DFT results

Li$_{2}$AgPSe$_{4}$ in I-42m by rMGGAC -> E$_{onset}$ (α = 10 μm⁻¹) 2.777 eV, R(589 nm) 18.70 %, optical constant n at 589 nm 2.523, imaginary part of the refractive index at 589 nm 0.000, optical constant n at 193 nm 2.083, imaginary part of the refractive index at 193 nm 0.735
Y$_{2}$PtZn$_{3}$ in Pmm2, neutral zinc vacancy (next to 1 Pt and 2 Zn), 24-site supercell, all Δμ = 0 relative to the elemental phases by PBEsol -> E$_{f}$ 1.57 eV
Pd3Au4 in Immm, (010) surface, 7.9 Å film by optB88-vdW (remark: doubtful: it includes the strain energy of another functional's geometry) -> E$_{surf}$ 1.54 J/m2
Sr4Mg3 in I4/mmm by r²SCAN -> calculated energy gap 0.00 eV
Mg$_{2}$ZnSi, film with its surfaces parallel to the (010) planes, roughly 8 angstroms thick, using the ordered phase's crystallographic axes, outermost magnesium atoms replaced by cadmium by AM05 -> workfunction 4.22 eV
KLiS in P6$_{3}$/mmc, bismuth-on-sulfur substitution, site fraction 1/8 by r²SCAN+D4 -> net μ$_{spin}$ per cell 1 μ_B, largest local spin magnetic moment μ$_{spin}$ 0.332 μ_B
WO3 in P4/nmm, Er substituting for W, 25% Er by r²SCAN -> net μ$_{spin}$ per cell 6 μ_B, largest local spin magnetic moment μ$_{spin}$ 3.291 μ_B
CsIF$_{6}$ in R-3 by r²SCAN+SOC (remark: doubtful) -> directional harmonic mean hole mass ⟨1/m$_{h}$*⟩⁻¹ 4.444 m_0
Au$_{2}$AgAl (110) in P4/mmm, film 6.6 angstroms in thickness by r²SCAN -> E$_{surf}$ 0.95 J/m2
Ba$_{2}$InO$_{3}$Br (100) in P4/nmm, film 8.5 angstroms in thickness by PBEsol -> CBM depth below vacuum 3.41 eV
Ba5Bi2O2 in P4/mmm, neutral H interstitial, 36-atom cell, from the pure elements by MACE-MPA-0+D3(BJ) (machine-learned potential) -> E$_{f}$ -0.17 eV
GeBiSbTe4 in P2, #3, neutral Sb_i, 28-atom simulation cell, with respect to the elemental phases by AM05 (remark: doubtful: it includes the strain energy of another functional's geometry) -> E$_{f}$ -0.56 eV
Y$_{2}$Pt$_{3}$AlSi$_{4}$ in P-4m2, lutetium-on-yttrium substitution, site fraction 1/8 by optB86b-vdW -> mean density of states in a window of roughly ±0.4 eV centred on E$_{F}$ 0.277 states/eV per atom
Ag$_{2}$AlF$_{5}$, film with its surfaces parallel to the (010) planes, film thickness ~14 Å, plane indexed on the ordered lattice by r²SCAN -> CBM depth below vacuum 5.72 eV
Sc$_{6}$S$_{2}$Se in C2/m by PBEsol -> formation energy per atom -1.17 eV per atom
CoCuInBi in Pmn2$_{1}$ by r²SCAN -> elastic Debye temperature θ$_{D}$ 249.6 K
TiIr$_{5}$ in Cmmm, neutral iridium vacancy (site 3 of 3), 36-atom simulation cell, Ir-rich chemical potentials by r²SCAN+D3(BJ)-ATM -> E$_{f}$ 2.59 eV
Ca3Sn in P63/mmc, neutral Sn interstitial, 24-atom cell, Sn-rich by r²SCAN+SOC -> E$_{f}$ -0.43 eV
Hf3CuZn8 in Cm, neutral Zn vacancy (site 4 of 4), 36-atom cell, from the pure elements by r²SCAN+D3(BJ)-ATM -> E$_{f}$ 1.07 eV
Sc$_{2}$AgGa in Fm-3m, neutral silver-on-scandium antisite, 32 atoms/cell by r²SCAN -> mean density of states in a window of roughly ±0.4 eV centred on E$_{F}$ 0.663 states/eV per atom
AuZn$_{5}$ (010) in P2$_{1}$/m, film 16.0 angstroms in thickness by PET-MAD-S 1.6 (machine-learned potential) (remark: doubtful) -> E$_{surf}$ 0.92 J/m2
Ba2LaRuO6 in P-1, #2, point defect Mg_La, 1 in every 4 substituted by PBEsol+DMFT (remark: not the ground state) -> maximum PM-phase persistent d-shell moment 2.240 μ_B, largest unscreened (instantaneous) d-shell local moment 2.596 μ_B
Rb$_{6}$AlSb$_{3}$ in P2$_{1}$/m, neutral antimony vacancy (8-fold site), 40 atoms/cell by r²SCAN -> calculated maximum bandgap in the neighbourhood of the Fermi energy 0.534 eV, calculated energy gap between occupied and unoccupied states 0.193 eV
Na$_{2}$MgSnSe$_{4}$ (100) in I-4, film 13.8 angstroms in thickness by HISS -> CBM depth below vacuum 3.77 eV
TaTe4I in P-1, sheet, 2 layers by r²SCAN+rVV10 -> ionization potential 5.26 eV
SrRuGa, film with its surfaces parallel to the (101) planes, film thickness ~8 Å, plane indexed on the ordered lattice by r²SCAN -> workfunction 3.68 eV
SnZnO2 in Pm, (010) surface, 15.3 Å film by HSE03 -> CBM depth below vacuum 2.94 eV
KCO2H in Cmcm, (100) surface, 8.8 Å film by HLE17 -> CBM depth below vacuum 3.49 eV
Ag$_{5}$CuSn$_{2}$ in Fmm2, neutral silver vacancy (site 2 of 5), 32-site supercell, all Δμ = 0 relative to the elemental phases by HSE06 (remark: doubtful: it includes the strain energy of another functional's geometry) -> E$_{f}$ 0.50 eV
Ta4VGe3 in I4/mcm by vdW-DF3-opt1 (remark: doubtful: it includes the strain energy of another functional's geometry) -> formation energy per atom -0.39 eV per atom
Ta$_{4}$Co$_{3}$Ru$_{5}$Al$_{4}$ in P-43m by PET-OMat-S (machine-learned potential) -> formation energy per atom -0.58 eV per atom
antifluorite Mg$_{2}$C (111), film 18.8 angstroms in thickness by SCAN -> CBM depth below vacuum 1.97 eV